With Ziman's formula (on r2SCAN's electron-phonon coupling, with PBEsol's spin-orbit correction), we obtain for Sc₂AsTe in P6₃/mmc (spin-orbit: if heavy) a rise of the phonon-limited resistivity with temperature at 300 K in r2SCAN, with any correction for spin-orbit coupling of 0.375 % per K.
Calculations on SnYSi in Cmcm (spin-orbit: if heavy) with Ziman's formula (on r2SCAN's electron-phonon coupling, with PBEsol's spin-orbit correction) yield a rise of the phonon-limited resistivity with temperature at 300 K in r2SCAN, with any correction for spin-orbit coupling of 0.360 % per K.
With Ziman's formula (on r2SCAN's electron-phonon coupling, with PBEsol's spin-orbit correction), we obtain for Ag₅Pt₂H₄ in Cmmm (spin-orbit: if heavy) a rise of the phonon-limited resistivity with temperature at 300 K in r2SCAN, with any correction for spin-orbit coupling of 0.379 % per K.
Calculations on PtIrSc₂ in P4/mmm (spin-orbit: if heavy) with Ziman's formula (on r2SCAN's electron-phonon coupling, with PBEsol's spin-orbit correction) yield a rise of the phonon-limited resistivity with temperature at 300 K in r2SCAN, with any correction for spin-orbit coupling of 0.345 % per K.
Calculations on Cu₇Pt in Fm3̄m (spin-orbit: if heavy) with Ziman's formula (on r2SCAN's electron-phonon coupling, with PBEsol's spin-orbit correction) yield a rise of the phonon-limited resistivity with temperature at 300 K in r2SCAN, with any correction for spin-orbit coupling of 0.362 % per K.
Calculations on Hf₂As₃Se in P4mm (spin-orbit: if heavy) with Ziman's formula (on r2SCAN's electron-phonon coupling, with PBEsol's spin-orbit correction) yield a rise of the phonon-limited resistivity with temperature at 300 K in r2SCAN, with any correction for spin-orbit coupling of 0.361 % per K.
With Ziman's formula (on r2SCAN's electron-phonon coupling, with PBEsol's spin-orbit correction), we obtain for WB2 in R-3m (spin-orbit: if heavy) a rise of the phonon-limited resistivity with temperature at 300 K in r2SCAN, with any correction for spin-orbit coupling of 0.501 % per K.
Calculations on ZrHfScN₃ in P3m1 (spin-orbit: if heavy) with Ziman's formula (on r2SCAN's electron-phonon coupling, with PBEsol's spin-orbit correction) yield a rise of the phonon-limited resistivity with temperature at 300 K in r2SCAN, with any correction for spin-orbit coupling of 0.441 % per K.
Calculations on Mo₃Ta₂ in I4/mmm (spin-orbit: if heavy) with Ziman's formula (on r2SCAN's electron-phonon coupling, with PBEsol's spin-orbit correction) yield a rise of the phonon-limited resistivity with temperature at 300 K in r2SCAN, with any correction for spin-orbit coupling of 0.376 % per K.
With Ziman's formula (on r2SCAN's electron-phonon coupling, with PBEsol's spin-orbit correction), we obtain for SnIr₂Sb in Pmc2₁ a rise of the phonon-limited resistivity with temperature at 300 K in r2SCAN, with any correction for spin-orbit coupling of 0.348 % per K.
With Ziman's formula (on r2SCAN's electron-phonon coupling, with PBEsol's spin-orbit correction), we obtain for In₃ScNa₂Te₆ in P3̄m1 a rise of the phonon-limited resistivity with temperature at 300 K in r2SCAN, with any correction for spin-orbit coupling of 0.342 % per K.
Calculations on KBaCu2Sb2 in P-3m1 (spin-orbit: if heavy) with Ziman's formula (on r2SCAN's electron-phonon coupling, with PBEsol's spin-orbit correction) yield a rise of the phonon-limited resistivity with temperature at 300 K in r2SCAN, with any correction for spin-orbit coupling of 0.354 % per K.
Calculations on Sc₃TlKTe₆ in C2 (spin-orbit: if heavy) with Ziman's formula (on r2SCAN's electron-phonon coupling, with PBEsol's spin-orbit correction) yield a rise of the phonon-limited resistivity with temperature at 300 K in r2SCAN, with any correction for spin-orbit coupling of 0.353 % per K.
With Ziman's formula (on r2SCAN's electron-phonon coupling, with PBEsol's spin-orbit correction), we obtain for Mg₈GeSb in P4mm (spin-orbit: if heavy) a rise of the phonon-limited resistivity with temperature at 300 K in r2SCAN, with any correction for spin-orbit coupling of 0.368 % per K.
With Ziman's formula (on r2SCAN's electron-phonon coupling, with PBEsol's spin-orbit correction), we obtain for Bi₃Lu₄Te in Pm3̄m (spin-orbit: if heavy) a rise of the phonon-limited resistivity with temperature at 300 K in r2SCAN, with any correction for spin-orbit coupling of 0.343 % per K.
Calculations on BiSc₃Sb₂ in Cmcm with Ziman's formula (on r2SCAN's electron-phonon coupling, with PBEsol's spin-orbit correction) yield a rise of the phonon-limited resistivity with temperature at 300 K in r2SCAN, with any correction for spin-orbit coupling of 0.368 % per K.
Calculations on IrSi₂ in Fm3̄m with Ziman's formula (on r2SCAN's electron-phonon coupling, with PBEsol's spin-orbit correction) yield a rise of the phonon-limited resistivity with temperature at 300 K in r2SCAN, with any correction for spin-orbit coupling of 0.376 % per K.
With Ziman's formula (on r2SCAN's electron-phonon coupling, with PBEsol's spin-orbit correction), we obtain for Al₂Ta₃C in P4₁32 a rise of the phonon-limited resistivity with temperature at 300 K in r2SCAN, with any correction for spin-orbit coupling of 0.384 % per K.
With Ziman's formula (on r2SCAN's electron-phonon coupling, with PBEsol's spin-orbit correction), we obtain for Bi₄Hf₃CsAs in P6/mmm (spin-orbit: if heavy) a rise of the phonon-limited resistivity with temperature at 300 K in r2SCAN, with any correction for spin-orbit coupling of 0.343 % per K.
With Ziman's formula (on r2SCAN's electron-phonon coupling, with PBEsol's spin-orbit correction), we obtain for ZrTaN in P4/nmm a rise of the phonon-limited resistivity with temperature at 300 K in r2SCAN, with any correction for spin-orbit coupling of 0.410 % per K.
With Ziman's formula (on r2SCAN's electron-phonon coupling, with PBEsol's spin-orbit correction), we obtain for Au₂Pd₇Lu₃ in P4/mmm (spin-orbit: if heavy) a rise of the phonon-limited resistivity with temperature at 300 K in r2SCAN, with any correction for spin-orbit coupling of 0.352 % per K.
With Ziman's formula (on r2SCAN's electron-phonon coupling, with PBEsol's spin-orbit correction), we obtain for Sn₄CuPd₂ in R3̄m (spin-orbit: if heavy) a rise of the phonon-limited resistivity with temperature at 300 K in r2SCAN, with any correction for spin-orbit coupling of 0.345 % per K.
With Ziman's formula (on r2SCAN's electron-phonon coupling, with PBEsol's spin-orbit correction), we obtain for Hf5Zr2N2 in C2/m a rise of the phonon-limited resistivity with temperature at 300 K in r2SCAN, with any correction for spin-orbit coupling of 0.365 % per K.
With Ziman's formula (on r2SCAN's electron-phonon coupling, with PBEsol's spin-orbit correction), we obtain for TaSiP in P4/nmm (spin-orbit: if heavy) a rise of the phonon-limited resistivity with temperature at 300 K in r2SCAN, with any correction for spin-orbit coupling of 0.397 % per K.